Computed values

rhombohedral AgF₆Na (R3̄) (+2% strain along [11̄00], no Poisson relaxation) was studied in GGA-PBEsol, where its static ε_r equals 4.6.